Al2Pt2CoFeTi2 (P-4m2, #115) by r2SCAN meta-GGA -> average Bader volume of Ti 9.2 Å³, average Bader volume of Fe 14.7 Å³, average Bader volume of Co 14.8 Å³, average Bader volume of Pt 25.6 Å³, average Bader volume of Al 6.3 Å³
W5Rh6Pt (Immm) by r2SCAN meta-GGA -> average Bader volume of W 13.7 Å³, average Bader volume of Rh 14.9 Å³, average Bader volume of Pt 16.9 Å³